Computed values

crystal; case; theory; result
Ir(111), with a quarter layer of O in fcc hollows (2×2); recoil ejection of O from the surface, PKA: outermost O with 3 O–Ir bonds to the surface, E_PKA = 4.96 eV, direction: outward normal, cell: 1.02 nm², temperature: 0 K, one trajectory; r²SCAN molecular dynamics; "rise of the O (at 7.31 fs) 0.53 Å; rise of the O (at 17.17 fs) 1.05 Å; rise of the O (at 32.47 fs) 1.58 Å; rise of the O (at 50.47 fs) 2.03 Å"
bare TiO2(110) (rutile); recoil ejection of O from the surface, O recoil of 11.1 eV, one trajectory, polar 50° from the outward normal, azimuth random among open directions, O outermost with 2 bonds to surface Ti atoms, 1.15 nm² cell, 0 K; r²SCAN molecular dynamics; "rise of the O (at 7.31 fs) 0.52 Å; rise of the O (at 17.29 fs) 1.03 Å; rise of the O (at 34.46 fs) 1.52 Å; rise of the O (at 59.36 fs) 2.04 Å; rise of the O (at 83.94 fs) 2.51 Å"